SnGeSb4Te4S4 (Cm); DFT-LDA; energy of mixing from SnGeSb4Te8 and SnGeSb4S8 in the Cm structure 29.78 meV/atom
SnGeSb4Te5S3 (Cm); rev-vdW-DF2; energy of mixing from SnGeSb4Te8 and SnGeSb4S8 in the Cm structure 20.15 meV/atom